Simulation summary

* Pd4PtZn3 (space group Pmmm): r2SCAN meta-GGA Pd–Zn nearest-neighbor distance 2.59 Å, Pd–Pt nearest-neighbor distance 2.67 Å
* Ir2TaGa (space group I4/mmm): r2SCAN meta-GGA Ir–Ga nearest-neighbor distance 2.73 Å, Ir–Ta nearest-neighbor distance 2.73 Å